LAK predicts that a free-standing 2D crystal of Se8Sn3Zr (space group P-3m1, trigonal) (2-layer slab) (remark: doubtful: the result may have an error that comes from the set-up or the analysis) has an electron effective mass m* of 0.34 m_0.
PBE+D3(BJ) predicts that a sheet of HfSSe (space group C2/m) (2 layers) has an electron effective mass m* of 0.32 m_0.
PW91 predicts that Cs3H4Rb (space group Pm-3m, cubic) has an electron effective mass m* of 0.49 m_0.
r2SCAN+rVV10 predicts that AlAs3B3Ga2N3 (space group P-62m, hexagonal) has an electron effective mass m* of 0.28 m_0.
r2SCAN+rVV10 gives Mn2NbO7V (space group Cm, monoclinic) an electron effective mass m* of 2.32 m_0.
GGA-PBEsol predicts that Cd2MgO6Zn3 (space group R3, rhombohedral) has an electron effective mass m* of 0.13 m_0.
LDA predicts that Ga5InSeTe5 (space group Cm, monoclinic) has an electron effective mass m* of 0.15 m_0.
PBE+D3(BJ) gives a free-standing 2D crystal of hexagonal gallium(II) sulfide (2-layer slab) an electron effective mass m* of 0.52 m_0.